Simulation summary

Within GGA-PBEsol, L12 Ag3Au [Pm-3m] is found to have a cell parameter a of 4.056 Å, a crystallographic density D_x of 12.96 g/cm³ and a ⟨d_NN⟩ of 2.868 Å.

Pd3CuIn2 [P-6m2, #187] (at 12 GPa) was studied in GGA-PBEsol, where its cell parameter a equals 4.355 Å, its c lattice constant equals 5.420 Å, its crystallographic density D_x equals 11.42 g/cm³, its ⟨d_NN⟩ equals 2.564 Å and its mean first-shell distance ⟨R⟩ for the Pd site equals 2.809 Å.

Within PBE+D3(BJ), Bi2O2Se [R-3m, #166] is found to have a cell parameter a of 3.789 Å, a c lattice constant of 24.38 Å, a crystallographic density D_x of 8.694 g/cm³ and a ⟨d_NN⟩ of 2.459 Å.

Cd3STe2 [Cm, #8] (+2.4% biaxial strain in the (001) plane) was studied in r²SCAN, where its cell parameter a equals 19.89 Å, its lattice parameter b equals 4.590 Å, its c lattice constant equals 8.814 Å, its crystallographic density D_x equals 5.306 g/cm³, its ⟨d_NN⟩ equals 2.688 Å and its minimum distance from S to its nearest neighbors equals 2.569 Å.

cubic SrRuO3 [Pm-3m, #221] (at 5 GPa) was studied in GGA-PBEsol, where its cell parameter a equals 3.878 Å, its crystallographic density D_x equals 6.737 g/cm³, its ⟨d_NN⟩ equals 2.100 Å, its minimum distance from O to its nearest neighbors equals 1.939 Å, its longest O bond length in the first coordination shell equals 1.939 Å and its ΔV/V equals -2.436 %. Experimentally, SrRuO3 (orthorhombic, Pnma) at ambient pressure has a density of 6.484 g/cm³.

La2NiSnO6 [P21/c, #14] (+1.5% biaxial strain in the (001) plane) was studied in GGA-PBE, where its cell parameter a equals 5.740 Å, its lattice parameter b equals 5.908 Å, its c lattice constant equals 9.761 Å, its crystallographic density D_x equals 6.790 g/cm³, its ⟨d_NN⟩ equals 2.162 Å and its minimum distance from O to its nearest neighbors equals 2.079 Å.

Within r²SCAN, ordered Sn0.3Si0.7 [I-4m2, #119] is found to have a cell parameter a of 4.057 Å, a c lattice constant of 29.14 Å, a crystallographic density D_x of 3.828 g/cm³ and a ⟨d_NN⟩ of 2.469 Å.

Within GGA-PBEsol, TaWC2 [C2/m, #12] (-1.5% biaxial strain in the (001) plane) is found to have a cell parameter a of 10.15 Å, a lattice parameter b of 3.057 Å, a c lattice constant of 5.480 Å, a crystallographic density D_x of 15.44 g/cm³, a ⟨d_NN⟩ of 2.140 Å and a minimum distance from W to its nearest neighbors of 2.126 Å.

SrPbTi2O6 [Pmm2, #25] was studied in GGA-PBE, where its cell parameter a equals 3.821 Å, its lattice parameter b equals 7.679 Å, its c lattice constant equals 4.721 Å, its crystallographic density D_x equals 5.832 g/cm³ and its ⟨d_NN⟩ equals 1.997 Å.

Within r²SCAN, Ti2NbN3 [I4/mmm, #139] is found to have a cell parameter a of 3.047 Å, a c lattice constant of 12.89 Å, a crystallographic density D_x of 6.401 g/cm³, a ⟨d_NN⟩ of 2.110 Å, a minimum distance from Nb to its nearest neighbors of 2.155 Å and a longest Nb bond length in the first coordination shell of 2.184 Å.

Within GGA-PBEsol, AlVSe4 [I-4, #82] is found to have a cell parameter a of 5.459 Å, a c lattice constant of 10.13 Å, a crystallographic density D_x of 4.330 g/cm³ and a ⟨d_NN⟩ of 2.301 Å.

GaAl3B2As6 [Cm] (-1% biaxial strain in the (001) plane) was studied in GGA-PBE, where its cell parameter a equals 14.22 Å, its lattice parameter b equals 3.756 Å, its c lattice constant equals 9.222 Å, its crystallographic density D_x equals 4.340 g/cm³, its ⟨d_NN⟩ equals 2.252 Å and its minimum distance from Al to its nearest neighbors equals 2.403 Å.

Within r²SCAN, WN [P63mc, #186] is found to have a cell parameter a of 2.904 Å, a c lattice constant of 6.441 Å, a crystallographic density D_x of 13.97 g/cm³ and a ⟨d_NN⟩ of 1.998 Å. Experimentally, WN (phase not stated) has a density of 15940 kg/m³, or 15.94 g/cm³.

MgTi2O4 spinel [Fd-3m, #227] was studied in GGA-PBEsol, where its cell parameter a equals 8.428 Å, its crystallographic density D_x equals 4.084 g/cm³ and its ⟨d_NN⟩ equals 1.974 Å. In the lab, MgTi2O4 (Fd-3m) shows a = 8.474 Å (spinel, powder) and a density of 4.05 g/cm³ (spinel, pycnometry).

TiMoTe4 [P-3m1, #164] (-2% biaxial strain in the (0001) plane) was studied in rev-vdW-DF2, where its cell parameter a equals 3.550 Å, its c lattice constant equals 28.11 Å, its crystallographic density D_x equals 7.082 g/cm³, its ⟨d_NN⟩ equals 2.746 Å, its minimum distance from Mo to its nearest neighbors equals 2.734 Å and its longest Mo bond length in the first coordination shell equals 2.734 Å.

NbO2 [I41/amd] was studied in GGA-PBEsol, where its cell parameter a equals 4.001 Å, its c lattice constant equals 8.713 Å, its crystallographic density D_x equals 5.948 g/cm³ and its ⟨d_NN⟩ equals 2.001 Å. Experiment gives NbO2 (tetragonal, I41/a) a density of 5.9 g/cm³ (theoretical density).